Computed values

When NH3(ads) → NH2(ads) + H(ads) on Ru(0001) at an O precoverage of 7.9 nm⁻² (1.02 nm² cell) is calculated with rev-vdW-DF2 (remark: this method missed its lab check on clean surfaces' barriers), the activation barrier from the adsorbed reactant is 1.78 eV, the reverse activation barrier from the separately adsorbed products is 1.00 eV, the energy of the transition state relative to the gas-phase reactant is 0.34 eV and the energy of the transition state less that on the clean surface, both relative to the gas is 0.32 eV.
When vacancy-mediated iridium self-diffusion in tetragonal iridium oxide (P42/mnm, #136) (self-diffusion) is calculated with optB86b-vdW on r²SCAN geometries (remark: not checked against measurements; a lower path may be missing; activation energies built on it missed their lab check), the migration barrier (in all three dimensions) is 4.52 eV.
When an In atom (with a share of the trapped electrons; neighbours O at 2.09, 2.16, 2.24 and 2.26 Å; nearest metal In at 3.11 Å; 2.04 Å from the defect) at an O vacancy (charge 0; the missing O was bonded to 3 In; nearest metals In at 1.7 Å, In at 2.0 Å, In at 2.6 Å, In at 3.8 Å and In at 3.8 Å) in am-In2O3 is calculated with r²SCAN (remark: such values missed their lab check, which had only other elements; a learned potential made the glass; it may ionize in a larger cell), the quadrupole coupling C_Q of ¹¹⁵In is -146 MHz and the field-gradient asymmetry η is 0.13.
We ran ωB97X-D3(BJ) on the gas-phase abstraction Ru(C6H6)(chd) + H → Ru(cyclo[CH2CHCHCHCHCH])(C6H6) + H2 (chd: 1,3-cyclohexadiene) and found that its Hirshfeld charge on the Ru in the first product is 0.29 e, its H-H distance (new bond in the second product) is 0.76 Å and its H-H Mayer bond order (new bond in the second product) is 1.00.
When dissociative electron attachment to gas-phase CH2(SiH3)2 yielding H⁻ and SiH3CHSiH3 (parent molecule: 1,3-disilapropane) is calculated with PBE0-D3(BJ)//ωB97X-D3(BJ) (remark: not checked against measurements), the thermochemical threshold energy at 0 K is 3.48 eV.
We ran HSE06 at r²SCAN's lattice on the fluorine interstitial in quartz (silica) (P3221, #154) (charge 0, C1 symmetry) and found that its bond length F-Si (at the defect) is 1.609 Å.
We ran RPBE on rescaled r²SCAN geometries on interstitial F in Mo (Im-3m) (under 1 bar each of HF and H2, if no compound forms) (remark: not checked against measurements) and found that its log10 of the solubility in F atoms per host atom (100 °C) is -67.0, its log10 of the solubility in F atoms per host atom (400 °C) is -39.0 and its log10 of the solubility in F atoms per host atom (800 °C) is -26.0.
We ran HSE06 on r²SCAN geometries on slip by 1/3[1-100] on the (0001) plane in hexagonal cadmium selenide (P63mc, #186) (in the glide set) (remark: not checked against measurements) and found that its unstable stacking fault energy (relaxed only along the normal) is 562 mJ/m² and its fault energy after the whole slip (relaxed only along the normal) is 5.2 mJ/m².
When the ligand transfer F* + BCl3 → Cl* + BFCl2, which hands Cl to a top Al atom (originally bonded to 6 F; already with 2 Cl in place of as many F) on α-AlF3(01-12) at its sixfold-coordinated site (1.92 nm² cell) is calculated with ωB97M-V//r²SCAN+rVV10 (remark: not checked against measurements; a state may be metastable), the reaction energy (from the separated reactants to the separated products, in the surface's lowest form found) is 0.62 eV.
We ran HSE06 on a pair made of carbon at the oxygen position and the hydrogen interstitial in monoclinic hafnium oxide (P21/c, #14) (on the O site with 4 Hf neighbours at a mean 2.20 Å, net spin 1 μB at charge -2 and 0 μB at charge -3) (remark: one charge is never the lowest (negative U); the pair isn't bound at some charges; the host also self-traps holes; such energies were too low in their lab check) and found that its vertical emission energy if radiative (hole capture at charge -3) is 2.20 eV and its vertical photoionization energy (hole release from charge -2) is 4.14 eV.
We ran LAK on r²SCAN geometries on an O atom (of a hydroxyl; neighbours Zn at 1.95 Å (which has 4 O), Zn at 2.17 Å (4 O), In at 2.27 Å (6 O); H at 0.972 Å; 0.97 Å from the defect) at interstitial H (charge -1; as a hydroxyl; nearest metals Zn at 2.3 Å, In at 2.4 Å, Zn at 2.4 Å, Zn at 2.5 Å and Zn at 2.8 Å) in am-InGaZnO4 (remark: such values missed their lab check; a learned potential made the glass; it may ionize in a larger cell; metals trap two of the electrons, and in HSE06 such forms are almost never as stable as charge +1; includes a lasting rearrangement of the glass) and found that its quadrupole coupling C_Q of ¹⁷O is -5.71 MHz and its field-gradient asymmetry η is 0.32.
We ran ωB97M-V//ωB97X-D3(BJ) on the gas-phase dissociative electron attachment e⁻ + tBuI → CH3CICH3 + CH3⁻ (parent molecule: tert-butyl iodide) (remark: not checked against measurements) and found that its thermochemical threshold energy at 0 K is 3.66 eV.
When a single gas-phase pair of neutral Zn and In atoms (lowest electronic state found, relative to the separate atoms) is calculated with scalar-relativistic ωB97M-V (remark: not checked against measurements), the interaction energy (2.2 Å apart) is 0.872 eV, the interaction energy (2.4 Å apart) is 0.194 eV and the interaction energy (2.6 Å apart) is -0.091 eV.
We ran HSE06 on magnesium at the silicon position in beta-silicon nitride (charge -1, spin 1/2, about Cs symmetry, nucleus: N with 2 Si at 1.74 Å and 1 Mg at 2.01 Å, with the most spin) and found that its net p spin on the atom (in its PAW sphere) is 0.488 electrons.
When polar Pca2₁ Hf0.5Zr0.5O2 with cation-site fractions of 12.5% Y and 12.5% Nb (stress-free, one quasi-random Hf12Zr12Y4Nb4O64 cell) is calculated with r²SCAN (remark: not checked against measurements), the lattice constant a is 5.286 Å, the lattice constant b is 5.071 Å and the lattice constant c is 5.102 Å.
When a layer of adsorbed (CH3)3CN on silicon-terminated Mo3Si (110) (2.03 nm² cell) is calculated with r²SCAN+rVV10//rev-vdW-DF2 (remark: not checked against measurements), the mean formation energy per adsorbate (3.4 per nm², against CH4(g), NH3(g) and H2(g)) is 2.56 eV and the mean formation energy per adsorbate (3.9 per nm², against CH4(g), NH3(g) and H2(g)) is 2.80 eV.
We ran RPBE//rev-vdW-DF2 on the reaction Ti(CH3CH(CH3)O)(CH3C(CH3)O)* → Ti(CH3CH(CH3)O)* + CH3C(CH3)O* on Al-terminated γ-TiAl(110) (remark: this method puts whole depositions too far uphill; may include the slab's own magnetism) and found that its reaction energy (each species adsorbed separately) is 0.86 eV.
We ran r²SCAN+rVV10 on an inhibitor layer of butanethiol (bound by BuSH + NH2* → C4H9S* + NH3) on (2×1)-reconstructed Si(100) with each dimer capped by one NH2 and one H (NH2 groups all on the same side of the row) (1.18 nm² cell, 0.8 molecules per nm²) (remark: this layer may not form) and found that its fraction of the surface covered by the molecules' van der Waals spheres is 0.26, its diameter of the widest opening is 8.3 Å and its mean height of the molecules' top atoms above the surface is 3.6 Å.
We ran rev-vdW-DF2//r²SCAN+rVV10 on the reaction EtOH → OEt* + H* (by O-H scission; EtOH = ethanol) on amorphous TiO2 film surface with an areal OH density of 4.1/nm² (1.46 nm² cell) (remark: r2SCAN+rVV10 missed its lab check on barriers; one patch of a glass that a learned potential made; the saddle may be that of another motion) and found that its activation barrier (from the adsorbed state) is 0.48 eV and its transition-state energy (relative to the separated reactants) is -0.59 eV.
We ran binary-encounter-Bethe (BEB) theory on Hartree-Fock orbitals with an ωB97M-V threshold on gaseous SiMe3Br (name: bromotrimethylsilane) (remark: not checked against measurements) and found that its total electron-impact ionization cross section at 12 eV is 0.658 Å², its total electron-impact ionization cross section at 15 eV is 2.30 Å², its total electron-impact ionization cross section at 20 eV is 6.16 Å², its total electron-impact ionization cross section at 30 eV is 11.4 Å², its total electron-impact ionization cross section at 50 eV is 15.3 Å² and its total electron-impact ionization cross section at 70 eV is 15.9 Å².
We ran B2GP-PLYP-D3(BJ)//ωB97X-D3(BJ) on the gas-phase dissociation Sb(vinyl) → Sb + C2H3 (remark: not checked against measurements) and found that its bond dissociation energy at 0 K is 2.47 eV.
When nickel at the aluminum position in zincblende aluminum arsenide (F-43m, #216) is calculated with HSE06 (remark: less sure for a partly filled d or f shell; a charge may not be stable; this method missed its lab check), the transition level above valence band (-1/-2) is 1.97 eV and the transition level below conduction band (-1/-2) is 0.12 eV.
We ran optB86b-vdW on r²SCAN geometries on silver at the molybdenum position in tetragonal dimolybdenum nitride (I41/amd, #141) (rich limits set by the pure elements or spontaneous vacancies, ignoring other compounds) (remark: not checked against measurements; the host's order may not be its lowest; the perfect host can distort, which makes this less sure; may not be converged with the cell's size) and found that its solution energy (Mo-rich, Ag from bulk Ag) is 1.22 eV and its solution energy (N-rich, Ag from bulk Ag) is 0.97 eV.
We ran rev-vdW-DF2 on a layer of adsorbed CN on silicon-terminated NbSi2 (10-12) (1.53 nm² cell) (remark: not checked against measurements) and found that its mean formation energy per adsorbate (0.7 per nm², against CH4(g), NH3(g) and H2(g)) is 1.82 eV, its mean formation energy per adsorbate (2.6 per nm², against CH4(g), NH3(g) and H2(g)) is 1.86 eV, its mean formation energy per adsorbate (3.9 per nm², against CH4(g), NH3(g) and H2(g)) is 1.90 eV, its mean formation energy per adsorbate (5.2 per nm², against CH4(g), NH3(g) and H2(g)) is 2.04 eV and its mean formation energy per adsorbate (6.5 per nm², against CH4(g), NH3(g) and H2(g)) is 2.18 eV.
When wurtzite AlN alloyed with Sc at 33.3% of the cation sites ((0001) film at +3% biaxial strain, one quasi-random Al32Sc16N48 cell, single domain) is calculated with r²SCAN (remark: not checked against measurements; functionals disagree widely), the piezoelectric constant e33 is 3.57 C/m².
When an In atom (with a share of the trapped electrons; neighbours O at 2.11, 2.24, 2.27 and 2.31 Å; nearest metal In at 2.85 Å; 1.9 Å from the defect) at an O vacancy (charge 0; the missing O was bonded to 4 In; nearest metals In at 1.9 Å, In at 2.0 Å, In at 2.6 Å, In at 2.6 Å and In at 3.6 Å) in amorphous oxide with a metal composition of In:Ga:Zn = 3:1:1 is calculated with r²SCAN (remark: not checked against measurements; a learned potential made the glass; with the core hole its sign may differ), the initial-state In 1s binding-energy shift (relative to its element's mean in the defect-free film) is 0.52 eV and the initial-state In 1s binding-energy shift (relative to the same atom without the defect) is 0.41 eV.
When gaseous TiCl3(OEt)⁺ (doublet, cation of: trichloro(ethoxo)titanium) is calculated with ωB97X-D3(BJ) (remark: the ion is at best metastable), the Hirshfeld charge on the Ti atom is 0.56 e, the least positive Hirshfeld charge on one Cl atom is -0.01 e, the most positive Hirshfeld charge on one Cl atom is 0.00 e, the Hirshfeld charge on the ethoxo ligand is 0.45 e, the Hirshfeld spin population on the Ti atom is -0.01 and the lowest Hirshfeld spin population on one Cl atom is 0.00.
When pyrrole adsorbed on bare RuAl(110) (coverage 1.00 per nm², intact) is calculated with r²SCAN+rVV10, the shortest bond from adsorbate C to surface Ru is 2.17 Å, the shortest bond from adsorbate N to surface Al is 2.03 Å, the largest change in C-N bond length on adsorption is 0.115 Å, the largest change in C-C bond length on adsorption is 0.059 Å and the largest change in N-H bond length on adsorption is 0.013 Å.
We ran r²SCAN+rVV10 on coherently strained Ti on Au(100) (remark: this method missed its lab check on wetting) and found that its energy per atom to add monolayer 1 from the unstrained bulk metal (negative if it wets) is 0.00 eV, its energy per atom to add monolayer 2 from the unstrained bulk metal is -0.43 eV, its energy per atom to add monolayer 3 from the unstrained bulk metal is 0.13 eV, its change in surface energy from the first monolayer, against the bulk metal is 0.00 J/m², its binding energy per atom of the first monolayer against free atoms (positive if bound) is 4.87 eV and its energy per atom to bury the first monolayer under the substrate's top layer is -1.20 eV.
We ran rev-vdW-DF2 on Ni/Si-terminated NiSi(111) with H in a subsurface interstitial position (axes b < a < c, the most weakly bound atom of an adsorbed layer of 10.4 H atoms/nm² (8 per cell), with the others left on the surface, most stable site up to 2.15 Å deep) (remark: this method missed its lab check on pure metals; reference state: metastable, as a structure with two adatoms bonded lies lower) and found that its energy relative to H on the surface is 0.52 eV.
We ran PBEsol on interstitial antimony diffusion in beta-gallium oxide (path: the lowest for long-range travel along one line, charge +3) (remark: a rival form or path lies close; not checked against measurements) and found that its migration volume (positive if pressure raises the barrier) is 9.0 Å³, its slope of the migration barrier with tensile biaxial strain in the (001) plane is -260 meV/% and its slope of the migration barrier with tensile strain under uniaxial stress along [100] is -129 meV/%.
When one Ar atom in non-crystalline silicon oxycarbide containing 9 atom % C but no H (simulation cell Si42C10O64) is calculated with transition-state theory on PBE0-D3(BJ) on r²SCAN+rVV10 geometries (remark: not checked against measurements; the glass is a bond-switching model; uncertain by an order of magnitude or more; a real film may be far more permeable; in some cells the top is approximate, as no saddle converged), the log10 of the permeability in mol/(m s Pa) (dilute gas, 200 °C, median over 5 cells) is -23.9, the log10 of the permeability in mol/(m s Pa) (dilute gas, 400 °C, median over 5 cells) is -21.0 and the log10 of the permeability in mol/(m s Pa) (dilute gas, 900 °C, median over 5 cells) is -18.0.